DFT results

- CuTi4Al5 (P4/mmm, No. 123), +0.75% shear strain between [001] and [110]: DFT-LDA density of electronic states g(E) within roughly 0.2 eV on either side of the Fermi level 0.729 states/eV per atom, elastic strain energy 0.319 meV per atom, σ_shear 0.926 GPa